DFT results

With r2SCAN+SOC, we obtain for a Si_Ge center (site 2 of 3) in LaYRh2Ge4 (C2/m) (1 out of 16) (remark: doubtful: it includes the strain energy of another functional's geometry) an energy of substitution of 0.04 eV. Calculations on Cu substituting for Pt (4-fold site) in Y2Pt3PdGe4 (C222) (1 in 9) with r2SCAN yield an energy of substitution of 1.04 eV. With r2SCAN+rVV10, we obtain for a Hg_Cd center (site 1 of 6) in Cd8S5SeTe2 (Pmm2) (1 out of 16) (remark: doubtful: it includes the strain energy of another functional's geometry) an energy of substitution of 0.95 eV. Calculations on Rh substituting for Co (next to 4 Co and 8 Fe) in Fe4Co3Pd (I4/mmm) (1 in 12) with LDA (remark: doubtful: it includes the strain energy of another functional's geometry) yield an energy of substitution of 0.31 eV. Calculations on a Li_Si center in β-Si3N4 (P63/m) (1 out of 18) with r2SCAN yield an energy of substitution of 7.49 eV. With LDA, we obtain for an Au_Ti center in L12 TiPt3 (1 out of 8) (remark: doubtful: it includes the strain energy of another functional's geometry) an energy of substitution of 2.71 eV. Calculations on a Sn_P center (4-fold site) in Sr2Zn2P3 (P-1) (1 out of 12) with PBEsol+D3 (remark: doubtful: it includes the strain energy of another functional's geometry) yield an energy of substitution of 2.00 eV. Calculations on a Sr_Cd center in CdTe (1 out of 16) with PET-OMat-S+D3(BJ) (machine-learned potential) yield an energy of substitution of -1.78 eV. Calculations on a Se_Te center in NiTe (R3m) (1 out of 15) with LDA (remark: doubtful: it includes the strain energy of another functional's geometry) yield an energy of substitution of -0.14 eV. Calculations on a Ni_Co center (next to 4 Co, 4 Ru and 4 Ta) in Ta2Ru3Co3 (P4mm) (1 out of 12) with MACE-MPA-0 (machine-learned potential) yield an energy of substitution of -0.36 eV. Calculations on C substituting for O in ceria (CeO2) (Fm-3m) (1 in 32) with MS-PBEl (remark: doubtful: it includes the strain energy of another functional's geometry) yield an energy of substitution of 8.47 eV. With r2SCAN+SOC, we obtain for Pb substituting for Al in Mg6GaAl (P4/mmm) (1 in 4) an energy of substitution of -0.41 eV. With PBEsol, we obtain for a C_O center (site 1 of 4) in BaNb7O9 (P4/mmm) (1 out of 18) an energy of substitution of 5.83 eV. With PET-OMat-S (machine-learned potential), we obtain for an Al_Mo center (site 2 of 3) in Mo3VSe3Te5 (P3m1) (1 out of 9) (remark: doubtful: it includes the strain energy of another functional's geometry) an energy of substitution of 1.74 eV. With r2SCAN+rVV10, we obtain for a Cu_Ni center in LiNbO3-type NiTiO3 (1 out of 8) (remark: not the ground state; doubtful: the cell isn't fully relaxed) an energy of substitution of 1.53 eV. With PBEsol, we obtain for an Er_Al center (site 2 of 5) in Ga3Al5N7P (P3m1) (1 out of 15) an energy of substitution of 0.20 eV.